r2SCAN gives an O atom (bonded to 1 In and 3 Zn; 3.11 Å from the defect) at interstitial H (charge -1; as a hydroxyl; nearest metals Zn at 2.5 Å, Ga at 2.6 Å, Ga at 2.6 Å, Zn at 2.7 Å and In at 3.0 Å) in amorphous InGaZnO4 (remark: not checked against measurements; a learned potential made the glass; it may ionize in a larger cell; metals trap two of the electrons, and in HSE06 such forms are almost never as stable as charge +1; includes a lasting rearrangement of the glass; without the cell's charged background, about 0.2 eV higher per unit of positive charge; with the core hole its sign may differ) an initial-state contribution to the O 1s binding energy shift from the average over O atoms in the defect-free film of -0.26 eV and an initial-state oxygen 1s core-electron binding energy minus that of the same atom without the defect of -0.34 eV.